Calculated properties

| crystal | symmetry | case | method | result |
|---|---|---|---|---|
| Pt$_3$Ge$_2$ | Cmcm | - | PBE | formation energy -0.42 eV per atom |
| Ga2Al4P3Sb3 | Pm | - | r²SCAN+D3(BJ) | volume 24.3 Å³ per atom |
| WTa$_2$Al$_9$ | Fmmm | - | PBEsol | density of states within about 0.4 eV of the Fermi level 0.280 states/eV per atom |
| TiVSi$_4$(0 1 0) surface | P2$_1$/m | d$_{slab}$ = 5.3 Å | PBE | density of states within about 0.2 eV of the Fermi level 0.591 states/eV per atom |
| CaN$_2$(1 0 0) surface | I4/mmm | d$_{slab}$ = 7.1 Å | PBEsol | surface energy 0.64 J/m² |
| BiSb(11$\bar{2}$0) surface | R3m | d$_{slab}$ = 6.7 Å | PBEsol | electron affinity 4.37 eV |
| MgZnCl$_4$ | C2/m | two-dimensional (2D) nanosheet, 2-layer | PBE+D3 | computed smallest direct gap 4.571 eV |
| CsCrP$_2$Te$_7$ | C2 | - | SCAN | net magnetic moment 0.27 μB per atom |